r²SCAN run on SnNi8As2 (P-1), (100) surface, 12.3-Å-thick slab finished: electron work function = 4.75 eV
DFT-LDA run on Ba4N2HBr (R-3m), (11-20) surface, 6.0-Å-thick slab finished: EA = 1.11 eV